DFT results

AM05 run on PbO, 2D form, both in-plane lattice constants changed by -0.5% finished: IP = 4.2 eV